Calculated properties

When Li4TiSnN4 (space group C2/m) is calculated with r2SCAN (remark: doubtful), the me* is 1.17 m0.
We ran r2SCAN on K2Sn2Se5O (space group P1, no. 1) and found that its me* is 0.80 m0.